Calculated properties

Rb2YbTe2 (Ibam) was studied in r2SCAN+rVV10, where its volume equals 45 Å³/atom.
Rb$_3$GdF$_6$ (C2, no. 5) was studied in r²SCAN, where its volume equals 21 Å³/atom.